Calculated properties

compound	space group	method	result
BiGaO3	R3c	r2SCAN+U	calculated least direct gap 3.80 eV
Mg2Pt3O8	P63mc	DFT-r2SCAN	shear modulus 61 GPa; Young's modulus 161 GPa
Bi4CuRh4SnIr3Te3Se8	R3	r2SCAN+rVV10	shear modulus 65 GPa; Young's modulus 164 GPa
lead metagermanate	R-3	r2SCAN+rVV10	shear modulus 32 GPa; Young's modulus 79 GPa